Formula & Space group & System & Functional & Remark & Defect formation enthalpy ΔH$_{f}$ [eV] \\
\hline
tetragonal IrFeO$_{4}$ & I4$_{1}$md, #109 & neutral Ir vacancy (V$_{Ir}$), pure-element reservoirs, 24-atom supercell & GGA-PBEsol & - & 4.28 \\
monoclinic BiInO$_{4}$ & P2/c, #13 & neutral O vacancy (V$_{O}$) (next to 2 Bi and 1 In), pure-element reservoirs, 24-atom supercell & HSE & - & 1.71 \\
rhombohedral ordered Sn$_{0.1875}$Ge$_{0.4375}$Si$_{0.375}$ & R3m, #160 & neutral Ge self-interstitial (Ge$_{i}$), pure-element reservoirs, 48-atom supercell & GGA-PBEsol & doubtful & 2.05 \\
Mg2MnI6 & - & neutral I vacancy in a sheet, 36-atom cell, from the pure elements & r²SCAN & - & 3.58 \\
orthorhombic ordered Cs$_{0.75}$K$_{0.25}$Cl & Cmmm, #65 & neutral Cs vacancy (V$_{Cs}$) (site 1 of 2), pure-element reservoirs, 32-atom supercell & r²SCAN+rVV10 & - & 5.68 \\
orthorhombic ordered WS$_{0.5}$Te$_{1.5}$ & Pmn2$_{1}$, #31 & neutral W vacancy (V$_{W}$) (next to 6 Te), pure-element reservoirs, 24-atom supercell & SevenNet-0 (machine-learned potential) & doubtful: it includes the strain energy of another functional's geometry & 0.80 \\
tetragonal PtCr$_{2}$WN & P4/mmm, #123 & neutral Cr vacancy (V$_{Cr}$), pure-element reservoirs, 40-atom supercell & MACE-MPA-0 (machine-learned potential) & - & 1.37 \\
hexagonal Al$_{3}$RuTi$_{2}$ & P6$_{3}$/mmc, #194 & neutral H interstitial defect (H$_{i}$), pure-element reservoirs, 36-atom supercell & PET-OMAD-S (machine-learned potential) & - & -0.26 \\
trigonal Zn$_{2}$HgSe$_{2}$Te & P3m1, #156 & neutral Zn vacancy (V$_{Zn}$) (next to 1 Se and 3 Te), pure-element reservoirs, 24-atom supercell & PET-OMAD-S+D3(BJ) (machine-learned potential) & - & 2.02 \\
SrRu2GeAs & I4mm & neutral Sr vacancy, 25-atom cell, from the pure elements & rev-vdW-DF2 & doubtful: it includes the strain energy of another functional's geometry & 3.76 \\
InGaAsSb & Pmn21 & neutral Sb-on-As antisite, 32-atom cell, from the pure elements & HSE & doubtful: it includes the strain energy of another functional's geometry & 0.29 \\
tetragonal Cu$_{9}$Ag & P4/m, #83 & neutral Cu vacancy (V$_{Cu}$) (next to 12 Cu), 30-atom supercell, Cu-rich conditions & r²SCAN & - & 1.25 \\
tetragonal Pt$_{5}$YAs & P4/mmm, #123 & neutral Pt vacancy (V$_{Pt}$) (10-fold site), pure-element reservoirs, 28-atom supercell & SCAN+rVV10 & doubtful: it includes the strain energy of another functional's geometry & 1.40 \\
rhombohedral Ta$_{3}$ZrC$_{4}$ & R-3m, #166 & neutral Ta vacancy (V$_{Ta}$) (site 2 of 2), pure-element reservoirs, 32-atom supercell & LAK & doubtful: it includes the strain energy of another functional's geometry & 3.72 \\
tetragonal Sn$_{4}$PdPt & P4/mmm, #123 & neutral Pd self-interstitial (Pd$_{i}$), pure-element reservoirs, 24-atom supercell & HSE & doubtful: it includes the strain energy of another functional's geometry & 0.14 \\
monoclinic ordered Sn$_{0.5}$Si$_{3.5}$C & Cm, #8 & neutral C vacancy (V$_{C}$) (next to 2 Si), pure-element reservoirs, 30-atom supercell & HSE & doubtful: it includes the strain energy of another functional's geometry & 1.62 \\